With LDA (VWN), we obtain for V4RhPt [F-43m, cubic] (biaxially strained by +3.6% in the (001) plane) a DOS within ~0.2 eV of E_F of 0.966 states/eV per atom.
Calculations on YLuAl2O6 [P-3m1, trigonal] with r2SCAN meta-GGA yield a formation energy of -3.58 eV atom⁻¹.
With HSE06 hybrid DFT, we obtain for Ni4SnSiO8 [F-43m] (spins parallel) a highest spin moment of any atom of 1.703 μB.
With DFT (PBEsol), we obtain for Fr3KBr4 [Cmmm, orthorhombic] a CBM effective mass of 0.33 mₑ.
Calculations on LaPdGa [P-6m2, hexagonal] with TPSS yield a formation energy of -0.79 eV atom⁻¹.
Calculations on Mn2Fe2Ni3 [R3m, rhombohedral] (at p = 5 GPa) with DFT (PBEsol) yield a volumetric strain of -2.378 %.
Calculations on MgCu2SiSSe3 [Cm, monoclinic] (biaxially strained by +1.6% in the (001) plane) with DFT (PBEsol) yield a CBM effective mass of 0.14 mₑ.
With r2SCAN meta-GGA, we obtain for CaMnCl6 [R-3] a Voigt–Reuss–Hill shear modulus of 14.65 GPa, a modulus of elasticity (Hill average) of 37.12 GPa, a C11 of 43.71 GPa, a C12 of 11.24 GPa, a C13 of 20.34 GPa and a C33 of 51.19 GPa.
Calculations on Co4Pd5PtNi2 [P1, triclinic] (P1 site ordering, fraction of unlike pairs = 25%) with HSE06 hybrid DFT yield a calculated band-gap energy of 0.00 eV.
With SevenNet-0 (machine-learned potential), we obtain for TiNiCuAl [P-3m1] a C44 of 24.72 GPa, a Poisson's ratio (Voigt–Reuss–Hill average) of 0.396, a longitudinal wave velocity of the polycrystalline aggregate of 5.737 km s⁻¹, a transverse elastic wave velocity in the polycrystal of 2.382 km s⁻¹ and a Debye characteristic temperature from elastic data of 334.7 K.
Calculations on ordered PbCdS0.5Se1.5 [Cm, monoclinic] (at p = 4.5 GPa) with sX-LDA yield a calculated minimum direct band gap of 1.109 eV.
With SevenNet-l3i5 (machine-learned potential), we obtain for Nb2V3Pt [Cmmm, orthorhombic] (remark: without LO-TO splitting) an ω_max(Γ) of 203 cm-1.
With rSCAN, we obtain for Mg2YPO6 [R3, rhombohedral] a calculated band-gap energy of 5.42 eV.
Calculations on In2Ga3Al2N7 [R3m, rhombohedral] with HSE06 hybrid DFT yield a calculated density of 5.738 g/cc, a mean nearest-neighbour distance of 1.940 Å, a unit-cell parameter a of 3.247 Å, a c-axis length of 56.18 Å and a N-site bond length averaged over the 4 nearest neighbours of 1.997 Å.
With evGW0@r²SCAN, we obtain for BaK2GeSSe3 [P1, triclinic] a calculated band-gap energy of 3.91 eV.
With HSE06 hybrid DFT, we obtain for Ni2Cu2Al3 [I4mm, tetragonal] (biaxially strained by -2.4% in the (001) plane) a calculated band-gap energy of 0.00 eV.
With DFT (PBEsol), we obtain for Ta3CrW2C3 [P3m1, trigonal] a formation energy of -0.37 eV atom⁻¹.
Calculations on SiC2O4 [C2/c, monoclinic] with rev-vdW-DF2 yield a cell volume per atom of 13.1 Å^3/atom.
Calculations on PbN3Cl [P2_1/m, monoclinic] with PET-OMAD-S (machine-learned potential) yield a cell volume per atom of 16.7 Å^3/atom.
With r2SCAN meta-GGA, we obtain for Zr2Fe2GeSb [I-42d, tetragonal] (spin-restricted) a cell volume per atom of 18.0 Å^3/atom.
Calculations on InGa2BAs4 [P-4m2, tetragonal] with MS1 yield a calculated minimum direct band gap of 0.439 eV.
With r²SCAN+D3(BJ), we obtain for TaW3S5Te3 [P3m1, trigonal] (biaxially strained by -0.75% in the (0001) plane) a unit-cell parameter a of 3.314 Å, a c-axis length of 26.02 Å, a calculated density of 8.562 g/cc, a mean nearest-neighbour distance of 2.501 Å, a d_min(Ta–first shell) of 2.461 Å and a maximum first-shell bond length around tantalum of 2.468 Å.
With HSE06 hybrid DFT, we obtain for KBa2O6I [R-3, rhombohedral] a calculated band-gap energy of 4.90 eV.
With DFT (PBEsol), we obtain for Gd4MnFe3Si4 [I-42m, tetragonal] a formation energy of -0.66 eV atom⁻¹.
With HISS, we obtain for TiAu3 [Pm-3m, cubic] a minimum optical phonon frequency ω_min at the Γ point (imaginary modes negative) of 77.42 cm-1.
With HSE06 hybrid DFT, we obtain for copper cadmium germanium sulfide (Cu2CdGeS4) [Pmn2_1, orthorhombic] (at p = 12 GPa) a strong-absorption onset (α = 10 μm⁻¹) of 3.720 eV, an optical reflectance for 589 nm light of 20.21 %, a refractive index n (λ = 589 nm) of 2.634, a k (589 nm) of 0.000, a refractive index n (λ = 193 nm) of 2.593 and a k (193 nm) of 1.491.
With r²SCAN+D3(BJ)-ATM, we obtain for C5H5ClIP [P2_1/m, monoclinic] (remark: doubtful) a CBM effective mass of 2.46 mₑ.
With DFT (PBEsol), we obtain for MgBeCd4Se6 [P3m1] (on the lattice of MgBeZn4Se6) a calculated band-gap energy of 1.10 eV.
With DD-r²SCANH, we obtain for chlorine azide (N3Cl) [Cmc2_1, orthorhombic] a calculated minimum direct band gap of 6.049 eV.
Calculations on Rb2KAu3Bi2 [R-3m, rhombohedral] with r2SCAN meta-GGA yield a hole eff. mass (directional harmonic avg.) of 0.433 mₑ.
Calculations on ordered Zr0.5Ti0.5Se1.5Te0.5 [Cm, monoclinic] (at p = 1.5 GPa) with DFT-LDA yield a calculated band-gap energy of 0.00 eV.
Calculations on ordered Sn0.6Si0.4 [R-3m, rhombohedral] (biaxially strained by -1% in the (0001) plane) with DFT (PBEsol) yield a DOS within ~0.2 eV of E_F of 0.087 states/eV per atom, an E(ε) − E(0) of 2.237 meV/atom and a mean in-plane normal stress in the tension-positive convention of -1.242 GPa.